gaseous ScS⁺, singlet, cation of: scandium monosulfide by ωB97X-D3(BJ) → Sc–S distance 2.054 angstrom